Calculated properties

r²SCAN run on AlO4Re (space group Cmmm) finished: B0 = 250 GPa
HSE06 run on CaO6Ru2 (space group P-31m) finished: calculated smallest direct gap = 2.52 eV
DD-RSH-CAM with spin-orbit coupling run on CdSb2Si (space group I-42d) finished: calculated energy gap = 0.8 eV
HSE06 run on GeSb (space group C2/m) finished: calculated energy gap = 0.4 eV
r²SCAN run on AgCu2Sc3Se6 (space group P31m), (0001)-oriented surface finished: surface energy = 0.3 J/m^2
r2SCAN+rVV10 run on Be2ClF7 (space group Ama2), (011)-oriented surface finished: surface energy = 0.5 J/m^2
r²SCAN run on B4CoMg (space group Pbam) finished: magnetic moment = 0.0 μB/atom
phonons alone in r2SCAN, at 300 K run on CoGe (space group P-62m), spin-orbit: if heavy finished: phonon contribution to the electrical resistivity at room temperature at the r2SCAN level, with any spin-orbit coupling (SOC) correction included = 6.45 uOhm cm, electron mean free path λ at room temperature (r2SCAN, with any SOC correction) = 18.3 nm